We ran r2SCAN on the Ag atom at the Mo/Ta coincidence interface with Mo(110) ∥ bcc Ta(110) (most stable site, one solute atom per 0.63 nm², matched at 9:8 surface cells, rotated by 19.5°, Ta strained by 1.1% and 1.1%) (remark: an idealized interface, with no sites tried inside the Ta; an atom of the conductor has entered the other material) and found that its solute-to-nearest-Ta distance for the Ag solute is 2.71 Å, its solute-to-nearest-Mo distance for the Ag solute is 2.73 Å, its QTAIM charge of the Ag solute is -0.97 e and its Voronoi volume V$_V$ of solute Ag is 17.0 Å³.